Computed values

Formula & Space group & Functional & Result \\
\hline
VCr2Mn & I4/mmm & r²SCAN + spin-orbit coupling & orbital magnetic moment of manganese with spins along c 0.010 μB; Mn orbital magnetic moment (spin quantization axis along a) 0.009 μB \\
PtNiCoTi & Pmmm, No. 47 & r²SCAN + spin-orbit coupling & Ni orbital magnetic moment (spin quantization axis along b) 0.008 μB \\